First-principles data

Crystal  Space group  System  Method  Remark  Result
P6₃mc phase of ZnO with 1.39% of its zinc atoms replaced by titanium (5.9×10²⁰ cm⁻³)  -  periodic array of neutral dopants, at the undoped r2SCAN lattice, no spin-orbit coupling  TASK on r2SCAN geometries  the same calculation in HSE06 missed its lab check; the Fermi level is uncertain  Fermi level above the valence band edge 3.148 eV; rise of the absorption edge 1.223 eV
In replacing P near the interface of Al2O3 on In-terminated InP(001)  -  4.7 Å into the InP from interface 2, the lower cation-terminated (001) face of InP against Al2O3, at a site bonded to 4 In  HSE06  one site in one model  net spin moment (charge state -1) 1 μB; length of the In atom's shortest bond, to In (charge state -1) 2.675 Å; intrinsic atomic orbital (IAO) charge of the In atom (charge state -1) -0.29 e; largest Hirshfeld spin of one atom, on In (charge state -1) 0.26 μB
zircon-type O4SiZr  -  Ta in an interstitial position, in the lowest form on its migration path  r²SCAN  not checked against measurements  relaxation volume (charge +2, Fermi level at the valence band top) 16.0 Å³; relaxation volume (charge +2, Fermi level at the conduction band bottom) 24.8 Å³
galena (PbS)  #225  Na in an interstitial position, with the pure elements as reservoirs  HSE06  a lower state may be missing; not checked against measurements  formation energy with Fermi level in mid gap -0.02 eV; most stable charge with Fermi level in mid gap 1 e; formation energy with Fermi level at valence band top (charge +1) -0.42 eV
substitutional Mo on the Ni sublattice at the Σ5 (310)/[001] STGB in fluorite NiSi2  -  one solute atom per 0.92 nm²  PBEsol  not checked against measurements; may depend strongly on the coverage; the fracture surfaces are metastable; the cut leaves faces that lie above the crystal's plain ones  Rice-Wang change in the work of separation per solute atom (negative if embrittling) (solute at its most stable site on either fracture surface) -0.23 eV
amorphous Hf2Si2O5N2  -  reaction Hf-O + NH3 → Hf-NH2 + H-O of one molecule with one Hf-O bond, mean over 3 typical bonds  r2SCAN on r2SCAN+rVV10 geometries  barely checked against measurements; a learned potential made the glass; probably about 0.2 eV too low, to judge by coupled cluster on molecules; the search is unsure in glasses with a metal; at some sites the attacked bond doesn't fully break  transition-state energy (relative to the free gas and the empty glass) 2.06 eV
bulk PbF2  Fm-3m  etch reaction PbF2(s) + C2H6(g) → PbF(C2H5)(g) + HF(g)  RPBE//r2SCAN+rVV10  only r2SCAN+rVV10 has a lab check's verdict  overall reaction energy per atom removed 3.07 eV
reaction AlCpCl* → AlCl* + (Cp)* on Al-terminated Ni2Al3(10-11)  -  -  RPBE//rev-vdW-DF2  the saddle has no imaginary mode on a rigid slab  activation barrier from the adsorbed reactant 0.38 eV
bare W(110)  -  ordered monolayer of the phosphonic acid C7H9O3P (R-PO(OH)2 → RPO3H* + ½ H2, R = benzyl), 4.04 molecules per nm², 2 per cell  BEEF-vdW on rev-vdW-DF2 geometries  this kind of calculation missed its lab check; such changes were mostly too negative  change in work function on coating -2.36 eV
Ga2O3 in the amorphous state  -  O atom (bonded to 4 Ga; to 3 Ga without the defect; 2.88 Å from the defect) at an O vacancy holding two H (charge +2; as one H on metal and a hydroxyl; the missing O was bonded to 3 Ga; nearest metals Ga at 1.8 Å, Ga at 1.8 Å, Ga at 2.3 Å, Ga at 2.9 Å and Ga at 3.3 Å)  r²SCAN  not checked against measurements; a learned potential made the glass; without the cell's charged background, about 0.2 eV higher per unit of positive charge; with the core hole its sign may differ  initial-state O 1s binding-energy shift (relative to its element's mean in the defect-free film) -0.01 eV; initial-state O 1s binding-energy shift (relative to the same atom without the defect) 0.59 eV
Pd diffusion along the coincidence interface of Cu(111) with β-Si3N4(0001)  -  matched at 9:1 surface cells, rotated by 0°, Si3N4 strained by -0.3% and -0.3%  r²SCAN  this method missed its lab check; an idealized interface  energy of the substitutional Pd above the most stable state of Pd there 0.00 eV; energy of the pair of substitutional Pd and a vacancy on Cu sites above the most stable state of Pd there 0.72 eV; energy of the Pd interstitial or interstitialcy above the most stable state of Pd there 0.46 eV
elementary step RhCl(CO)2* → Rh(CO)2* + Cl* on RhAl(110) (Al/Rh termination, Rh precoverage 15.8 nm⁻²)  -  1.01 nm² cell  harmonic transition-state theory on r2SCAN+rVV10//rev-vdW-DF2  the same calculation in rev-vdW-DF2 missed its lab check on clean surfaces' barriers; may be too fast, as any rise to the separated fragments isn't counted  log10 of the reaction probability per collision from the gas (300 °C) 0.0
reaction Cu(dmap)2(g) + [AlCl3]2(g) + 3 H2(g) → CuAl2(s) + Hdmap(g) + CH3N(CH3)CH2C(CH3)O(g) + 6 HCl(g)  -  Hdmap: 1-dimethylamino-2-propanol, dmap: 1-dimethylamino-2-propoxide  rev-vdW-DF2  this method missed its lab check, putting depositions too far uphill  electronic reaction energy 6.17 eV; reaction free energy with each gas at 1 bar (200 °C) 3.58 eV; reaction free energy with each gas at 1 bar (300 °C) 3.06 eV; reaction free energy with each gas at 1 bar (400 °C) 2.54 eV
4H-CSi  #186  pair made of a Ga substitutional on Si and a Si vacancy, on the hexagonal site of Si and the hexagonal site of Si, net spin 2 μB at charge -1 and 3 μB at charge -2  DD-r2SCAN  the same atoms are lower as another defect; the spin is unsure; may be a broken-symmetry spin state; the pair isn't bound at some charges  transition level above valence band (-1/-2) 1.93 eV; transition level below conduction band (-1/-2) 1.57 eV
a-Ga-Zn-O (cation ratio Ga:Zn = 5:1)  -  O atom (bonded to 2 Ga and 1 Zn; 2.89 Å from the defect) at an O vacancy with one H 2.8 Å away (charge -1; as H on metal; the missing O was bonded to 3 Ga; the metals nearest to the vacant site are Ga at 1.5 Å, Ga at 1.6 Å, Ga at 2.3 Å, Ga at 2.9 Å and Ga at 3.1 Å)  LAK on r2SCAN geometries  such values missed their lab check; a learned potential made the glass; metals trap two of the electrons  quadrupole coupling C_Q of ¹⁷O 4.27 MHz
nitrogen dangling bond with three Ga neighbours plus an added F atom, near the interface of a HfO2 on GaN(0001) stack  -  1.2 Å into the GaN from interface 2, the N face, (000-1), of GaN against HfO2  r²SCAN  one site in one model; the site was built around H, so may be tight; a lower structure may be missing; the passivant doesn't stay bonded at the defect; the defect moves or rebonds away from this site; its depth differs with its charge; not checked against measurements  passivation reaction energy (negative if exothermic) exchanging atoms with F2 molecules (Fermi level at mid-gap of GaN) -2.54 eV; passivation reaction energy (negative if exothermic) from HF, releasing 1/2 H2 (Fermi level at mid-gap of GaN) 0.27 eV
Ti2AlC  P63/mmc  interstitial F, most stable site, F next to 3 Al and 2 Ti  r²SCAN  -  shortest F-Al distance 2.14 Å; shortest F-Ti distance 2.22 Å; distance of F from the nearest ideal Al site 1.76 Å
NV  #187  Ge dissolved, rich limits set by the pure elements or spontaneous vacancies, ignoring other compounds  r²SCAN  this method missed its lab check; this route is in doubt  equilibrium activation energy of diffusion by V vacancies, from its most stable site (V-rich) 7.39 eV; equilibrium activation energy of diffusion by N vacancies, from its most stable site (V-rich) 4.32 eV; equilibrium activation energy of diffusion by V vacancies, from its most stable site (N-rich) 4.03 eV; equilibrium activation energy of diffusion by N vacancies, from its most stable site (N-rich) 11.80 eV
reaction [Mn(C2H5O7P2)(H2O)4]⁻(aq) ⇌ [Mn(C2H4O7P2)(H2O)4]²⁻(aq) + H⁺(aq)  -  ligand, in any protonation state: 1-hydroxyethane-1,1-diphosphonate  r2SCAN-D4/SMD//B3LYP-D4 with no outer waters and a literature proton hydration energy  the same calculation in ωB97M-V/SMD missed its lab check; the method's mean absolute error on like measurements is 4.0 log units  pKa at 25 °C 9.4
clean NiSi(010) (Pnma setting, b the shortest axis)  -  N atom (bonded to C and Ta) of intact adsorbed Ta(NtBu)(NEt2)3, coverage 0.44 per nm²  RPBE ΔSCF on r2SCAN+rVV10 geometries  not checked against measurements; the thin slab distorts; the surface is metastable, as it has a lower form; a charge-transfer final state, so the main line may lie higher  core-level N 1s binding-energy shift (relative to N bonded to C and Ta in gaseous Ta(NtBu)(NEt2)3, after adding the adsorbate-free surface's work function) 0.28 eV
host N atom near the interface of Si3N4 on Si(001)  -  0.1 Å into the Si from interface 1, total charge +1, reaction: H in a bond of the channel → H on the interface's N  HISS + transition-state theory with a kT/h prefactor  one path at one site in one model; the products have a lower arrangement; not checked against measurements  log10 of the zero-point-corrected reverse rate per second (at 125 °C) -2.9; log10 of the zero-point-corrected reverse rate per second (at 400 °C) 3.8
ordered Hf0.5Zr0.5O2  #7  pair made of a C substitutional on O and a La substitutional on Hf, polar orthorhombic phase, Hf and Zr in alternate (001) planes, charge -1, on the O site with 2 Hf at 2.12 to 2.24 Å and 2 Zr at 2.15 to 2.26 Å, atom: Hf with 6 O at 2.02 to 2.26 Å and 1 C at 2.13 Å, 2.1 Å from the defect  PBEsol ΔSCF on r2SCAN geometries  such values missed their lab check, which had only other elements; the frozen core may make Hf's shifts 10 to 20% too large  core-level Hf 4f binding-energy shift (relative to the perfect crystal) -0.89 eV
a-Ga-Zn-O (cation ratio Ga:Zn = 1:5)  -  O atom (bonded to 2 Ga and 1 Zn; 3.57 Å from the defect) at an O vacancy holding one H (charge +1; as H on metal; the missing O was bonded to 2 Ga and 1 Zn; nearest metals Ga at 1.9 Å, Ga at 2.0 Å, Zn at 2.6 Å, Zn at 3.0 Å and Zn at 3.4 Å)  r²SCAN  such values missed their lab check; a learned potential made the glass  quadrupole coupling C_Q of ¹⁷O 5.38 MHz; field-gradient asymmetry η 0.59
wurtzite AlN  -  pair made of an Y substitutional on Al and H in an interstitial position, charge 0, spin 1/2, about Cs symmetry, nucleus: Y with 1 H at 2.15 Å and 5 N at 2.16 to 2.90 Å, part of the defect, 2.15 Å from the atom with the most spin  PBEsol on HSE06 geometries  this charge is never the stable one; the isotropic part lacks core polarization  isotropic ⁸⁹Y hyperfine coupling a 3.54 MHz; axial ⁸⁹Y hyperfine coupling b (A∥ = a + 2b) -6.68 MHz